DFT results

Q: What does r2SCAN ΔSCF on r2SCAN+rVV10 geometries give for an F atom (bonded to Ge of the surface) of reacted NF3 (split into F2N (on Ge) and F (on Ge)) on H-terminated Ge(100)-(2×1) (one H per dimer atom) (areal coverage of 0.78 per square nanometer) (remark: not checked against measurements; other products may be lower)?
A: The F 1s XPS chemical shift referenced to the F atom bonded to N in the free NF3 molecule is -5.89 eV, the initial-state term of ΔEB(F 1s) relative to F attached to N in NF3 gas is -3.17 eV and the F 1s BE shift due to final-state effects, referenced to F bound to N in NF3 vapor is -2.72 eV.

Task: estimate the PBEsol ΔSCF on r2SCAN+rVV10 geometries result for an F atom (bonded to Si) of intact adsorbed SiF2 on pristine molybdenum (110) substrate (areal coverage of 0.89 per square nanometer) (remark: not checked against measurements).
Answer: F 1s BE shift (after adding the work function of the surface without adsorbates, reference: F attached to Si in SiF2 vapor) -3.07 eV

Task: estimate the r2SCAN ΔSCF on r2SCAN+rVV10 geometries result for an F atom (in C5H2F6O2; bonded to C; one of 6 alike) of reacted hexafluoroacetylacetone (enol) (turned into C6H5F6O2 (with CH3 from the slab, on Si)) on amorphous SiO2 with 4.1 Si-CH3 groups/nm² (areal coverage of 0.69 per square nanometer) (remark: not checked against measurements; one small patch, and a learned potential made the glass; other products may be lower).
Answer: F 1s binding energy shift with respect to F bonded to C in Hhfac vapor, average of 6 like atoms -1.35 eV, initial-state part of the F 1s shift (relative to F bonded to C in gaseous Hhfac, a mean over 6 such atoms) -0.69 eV and final-state (screening) part of the F 1s shift (relative to F bonded to C in gaseous Hhfac, a mean over 6 such atoms) -0.66 eV

Task: estimate the r2SCAN ΔSCF on r2SCAN+rVV10 geometries result for an F atom (in C4F5; bonded to C; F-C 1.35 Å) of reacted hexafluorobutadiene (split into C4F5 (on Si) and F (on Si)) on F-terminated Si(100)-(2×1) (one F per dimer atom) (areal coverage of 0.85 per square nanometer) (remark: not checked against measurements; other products may be lower).
Answer: F 1s core-level shift vs. gas-phase C4F6 (F bonded to C, F–C bond length 1.35 Å) -0.88 eV, initial-state part of the F 1s shift (relative to F bonded to C in gaseous C4F6, F-C 1.35 Å) 0.53 eV and final-state (screening) part of the F 1s shift (relative to F bonded to C in gaseous C4F6, F-C 1.35 Å) -1.41 eV